DFT results

monoclinic HfO2 (P21/c), Si on Hf's site next to Zr on Hf's site by DFT-HSE06 -> μ_spin(q = +1) 1 Bohr magnetons, μ_spin(q = 0) 0 Bohr magnetons, μ_spin(q = -1) 1 Bohr magnetons